First-principles data

Calculations on the band of the Si-H stretch of SiH bonded to three Si (2 modes per cell) beside the reacting site before the step SiH2Cl2(g) → SiHCl2* + H* (at two bonded surface atoms (bare Si and bare Si)) on H-terminated Si(110) (apart from the reaction site) (1.3 nm² surface cell) with rev-vdW-DF2 yield a mean length of the stretching bonds of 1.509 Å.

Calculations on the band of the N-C stretch of CH3 bonded to N (mixed with the N-C stretch of CH2 bonded to C and N; one mode per cell) at the reacting site before the step O-H* + (O)2Hf(NEtMe)2* → (O)3Hf(NEtMe)* + HNEtMe (earlier: Hf(NEtMe)4 binds at O-H and loses NEtMe as HNEtMe, then the grafted group loses NEtMe as HNEtMe to another O-H) on a-SiO2 surface at a coverage of 4.1 OH/nm² (1.5 nm² surface cell) with r2SCAN+rVV10 (remark: one small patch, and a learned potential made the glass) yield a mean length of the stretching bonds of 1.451 Å, a Cartesian force constant between the bond's two atoms (along the bond) of 20.4 eV/Å² and a share of the named motion in the band of 57 %.

With r2SCAN+rVV10, we obtain for the band of the O-H stretch of OH bonded to three La (the lower in wavenumber of 2 such; one mode per cell) at the reacting site before the step O-H* + O-HfCl3* → (O)2HfCl2* + HCl (earlier: HfCl4 binds at O-H and loses Cl as HCl) on (0001)-oriented hexagonal La2O3 with a hydroxylated surface (OH coverage: 10.0 nm⁻²) (1.2 nm² surface cell) (remark: one of several forms of this termination) a mean length of the stretching bonds of 0.964 Å and a Cartesian force constant between the bond's two atoms (along the bond) of 49.1 eV/Å².

With PBEsol, we obtain for the band of the symmetric Ru-N stretch of N bonded to two C and two Ru (mixed with the motion of the slab's own bonds; skeletal bend at N bonded to two C and two Ru; one mode per cell) at the reacting site after the step Ti(NMe2)4 → Ti(NMe2)3* + NMe2* on Ru(0001) with 0.25 ML of O in hcp hollows, (2×2) (1.0 nm² surface cell) (remark: the product may have lower forms) a mean length of the stretching bonds of 2.104 Å.

Calculations on the band of the Mo-O stretch of O bonded to Ge and Mo (one mode per cell) at the reacting site after the step MoO2Cl2 → MoO2Cl* + Cl* on bare Ge(100), with buckled dimers (p(2×2)) (1.3 nm² cell) with r2SCAN+rVV10 (remark: the product may have lower forms) yield a mean length of the stretching bonds of 1.835 Å and a Cartesian force constant between the bond's two atoms (along the bond) of 23.0 eV/Å².

With rev-vdW-DF2, we obtain for the band of the antisymmetric Si-C stretch of CH3 bonded to Si (mixed with the rock of CH3 bonded to Si; one mode per cell) at the reacting site after the step SiMe3(NMe2) → SiMe3* + NMe2* on pristine Au(111) (1.2 nm² surface cell) (remark: the real surface's full reconstruction is left out; the product may have lower forms) a mean length of the stretching bonds of 1.884 Å.

Calculations on the band of the O-H stretch of weakly hydrogen-bonded OH bonded to two Al (one mode per cell) at the reacting site after the step O-MoCl4* + H2O → O-MoCl3(OH)* + HCl (earlier: MoCl5 binds at O-H and loses Cl as HCl) on hydroxylated α-Al2O3(0001), with 15.3 bridging OH per nm² (1.4 nm² cell) with PBEsol (remark: the product may have lower forms) yield a mean length of the stretching bonds of 0.972 Å.

Calculations on the band of the antisymmetric C-H stretch of CH3 bonded to Si (the lower in wavenumber of 2 such; one mode per cell) at the reacting site after the step SiMe3(NMe2) → SiMe3* + NMe2* on bare β-Si3N4(0001) (1.5 nm² cell) with r2SCAN+rVV10 (remark: the product may have lower forms) yield a mean length of the stretching bonds of 1.095 Å and a Cartesian force constant between the bond's two atoms (along the bond) of 29.8 eV/Å².

Calculations on the band of the O-H stretch of weakly hydrogen-bonded OH bonded to Al (3 modes per cell) at the reacting site before the step O-H* + SiMe3(NMe2) → O-SiMe3* + HNMe2 on saturated AlN(10-10) with one Al–OH bond per topmost Al and one N–H bond per topmost N (0.9 nm² surface cell) with PBEsol yield a mean length of the stretching bonds of 0.977 Å.

With PBEsol, we obtain for the band of the C-H stretch of CH2 bonded to C and N (mixed with the symmetric C-H stretch of CH3 bonded to N; the lower in wavenumber of 2 such; 3 modes per cell) at the reacting site after the step Si-H* + Hf(NEtMe)4 → Si-Hf(NEtMe)3* + HNEtMe on Si0.5Ge0.5(100)-(2×1):H (one H bonded to each dimer atom) (1.2 nm² surface cell) (remark: one random arrangement of the alloy; the product may have lower forms) a mean length of the stretching bonds of 1.113 Å.

With rev-vdW-DF2, we obtain for the band of the antisymmetric Hf-O stretch of O bonded to two Hf (mixed with the antisymmetric Hf-O stretch of OH bonded to two Hf; one mode per cell) at the reacting site after the step O-H* + O-HfCl3* → (O)2HfCl2* + HCl (earlier: HfCl4 binds at O-H and loses Cl as HCl) on a-HfO2 surface at a coverage of 6.7 OH/nm² (1.2 nm² surface cell) (remark: one small patch, and a learned potential made the glass; the product may have lower forms) a mean length of the stretching bonds of 1.958 Å.

With rev-vdW-DF2, we obtain for the band of the W-F stretch of F bonded to W (one mode per cell) at the reacting site after the step O-WF5* + H2O → O-WF4(OH)* + HF (earlier: WF6 binds at O-H and loses F as HF) on a-InGaZnO4 surface at a coverage of 6.9 OH/nm² (1.2 nm² surface cell) (remark: one small patch, and a learned potential made the glass; the product may have lower forms) a mean length of the stretching bonds of 1.924 Å.